First-principles data

ZnInGaO4 (R3m), As on In's site, ordered model, charge +2, no free-carrier scattering, 1e20 defects/cm³, averaged over directions by HSE06 (partly with r2SCAN force constants) + T-matrix and Boltzmann transport (remark: the same calculation in r2SCAN missed its lab check on dopants that give free carriers; the defect's scattering is probably a little low; the real, disordered material conducts heat much less well; probably a little high, from the phonon mesh) => 300 K thermal resistivity rise due to defects 7.4 m K/kW